Within WC, an atomically thin sheet of PtS2 (platinum disulfide) is found to have an electron affinity of 4.61 eV.
Within LAK, an atomically thin sheet of ordered GeS0.5Se0.5 (+2% uniaxial strain along the shortest lattice vector) (remark: doubtful) is found to have an electron affinity of 3.04 eV.
Within GGA-PBEsol, an atomically thin sheet of BP (boron phosphide) is found to have an electron affinity of 4.30 eV.
Within HSE06@PBE, an atomically thin sheet of Ga4In2Se3S3 (+1.5% uniaxial strain along the shortest lattice vector) (remark: doubtful) is found to have an electron affinity of 3.77 eV.
Within GGA-PBEsol, an atomically thin sheet of MoWSeS2Te (+0.8% uniaxial strain along the shortest lattice vector) (remark: doubtful) is found to have an electron affinity of 4.51 eV.
An atomically thin sheet of W3Se5S (+1% in-plane biaxial strain) was studied in HSE06@PBE (remark: doubtful), where its electron affinity equals 3.14 eV.
Within PW91, a sheet of InSbSe2Te (on the lattice of BiSbSe2Te) (remark: doubtful) is found to have an electron affinity of 5.03 eV.
An atomically thin sheet of SnSe (tin selenide) was studied in PW91, where its electron affinity equals 3.45 eV.
A sheet of W2Se3Te was studied in GGA-PBE (remark: doubtful), where its electron affinity equals 3.35 eV.
A sheet of SnGeBi4Te8 was studied in HSE (remark: doubtful), where its electron affinity equals 5.04 eV.
An atomically thin sheet of PtSSe (-0.8% in-plane biaxial strain) was studied in rev-vdW-DF2 (remark: doubtful), where its electron affinity equals 4.19 eV.
Within DFT-LDA, an atomically thin sheet of WO2 (tungsten dioxide) is found to have an electron affinity of 5.26 eV.